Simulation summary

formula  space group  system  theory  remark  result
wurtzite GaN  P63mc  Fe on Ga's site next to interstitial N, charge -1, spin 3/2, about Cs symmetry, nucleus: Ga with 4 N at 1.92 to 1.96 Å, 3.06 Å from the atom with the most spin, mean of 2 alike  HSE06  -  CQ(⁶⁹Ga) -11.4 MHz; ηQ 0.38; Voronoi spin population of the atom 0.006 electrons; site-projected net spin of s character (PAW sphere) 0.001 electrons; PAW-sphere p spin population of the atom 0.002 electrons; d-orbital spin population in the atom's PAW sphere 0.002 electrons
diamond (C)  -  Zr_C center, charge -1, spin 1/2, about D2d symmetry, nucleus: C with 3 C at 1.48 to 1.49 Å and 1 Zr at 1.93 Å, 1.93 Å from the atom with the most spin, mean of 4 alike  PBEsol on HSE06 geometries  -  isotropic ¹³C hyperfine coupling constant -6.49 MHz; ¹³C anisotropic hyperfine parameter b (A∥ = a + 2b) -0.50 MHz; Voronoi spin population of the atom 0.023 electrons
a-In-Ga-O (cation ratio In:Ga = 2:1)  -  In atom (bonded to 6 O; 3.52 Å from the defect) at an O vacancy (charge 0; the missing O was bonded to 1 In and 2 Ga; nearest metals Ga at 1.5 Å, In at 2.1 Å, Ga at 2.1 Å, In at 3.0 Å and In at 3.5 Å)  LAK on r²SCAN geometries  such values missed their lab check, which had only other elements; a learned potential made the glass  indium-115 quadrupolar coupling C_Q 173 MHz
amorphous phase of In-Ga-Zn-O with 2:3:1 cation stoichiometry  -  O atom (bonded to 1 In, 2 Ga and 1 Zn; 3.92 Å from the defect) at interstitial H (charge -1; as a hydroxyl; nearest metals Zn at 2.2 Å, In at 2.4 Å, In at 2.6 Å, In at 2.8 Å and Ga at 3.3 Å)  r2SCAN  such values missed their lab check; a learned potential made the glass; metals trap two of the electrons, and in HSE06 such forms are almost never as stable as charge +1  ¹⁷O NMR quadrupolar coupling parameter C_Q 2.47 MHz; asymmetry parameter η of the electric field gradient tensor 0.75
N diffusion into the Ni/Si-terminated NiSi(010) surface  -  b < a < c, 1.7×10¹⁴ N atoms/cm², inward from the best on-surface site to the best site in the top 2.15 Å  r²SCAN+rVV10 on rescaled rev-vdW-DF2 geometries  not checked against measurements; a whole plane shifted sideways, so it may depend on the slab's size  effective barrier for the overall process, ZPE not included 2.40 eV
amorphous phase of In-Ga-Zn-O with 2:1:3 cation stoichiometry  -  Zn atom (bonded to 4 O; 3.89 Å from the defect) at an O vacancy (charge 0; the missing O was bonded to 1 In, 1 Ga and 2 Zn; nearest metals Zn at 1.6 Å, Zn at 1.6 Å, In at 2.0 Å, Ga at 2.3 Å and Zn at 3.3 Å)  r2SCAN  not checked against measurements; a learned potential made the glass; with the core hole its sign may differ  initial-state zinc 1s core-electron binding energy minus its mean value in the film without defects -0.27 eV; ΔEB(Zn 1s, initial state) with respect to the same site in the defect-free cell 0.11 eV
O(2×2)/Ru(0001) surface with hcp-site O at 1/4 ML coverage  -  N atom (bonded to H, and to 3 Ru of the surface) of intact adsorbed NH, adsorbate coverage of 0.99 per nm²  r²SCAN ΔSCF on r²SCAN+rVV10 geometries  not checked against measurements  XPS chemical shift of N 1s vs. N bonded to 3 H in NH₃(g) (adsorbate-free surface work function added) -2.90 eV; nitrogen 1s chemical shift (initial-state part, relative to nitrogen bonded to 3 H in NH₃ vapour, after adding the work function of the surface without adsorbates) 2.56 eV; final-state (FS) term of the N 1s CLS (ref. N bound to 3 H in NH₃ gas, adsorbate-free surface WF added) -5.46 eV
a-In-Zn-O (cation ratio In:Zn = 1:1)  -  O atom (bonded to 3 In; 3.30 Å from the defect) at an O vacancy with one H 2.0 Å away (charge -1; as H on metal; the missing O was bonded to 3 In and 1 Zn; the metals nearest to the vacant site are Zn at 1.5 Å, In at 2.0 Å, In at 2.3 Å, In at 2.8 Å and In at 3.0 Å)  LAK on r²SCAN geometries  such values missed their lab check; a learned potential made the glass; it may ionize in a larger cell; metals trap two of the electrons, and in HSE06 such forms are almost never as stable as charge +1  ¹⁷O NMR quadrupolar coupling parameter C_Q 5.39 MHz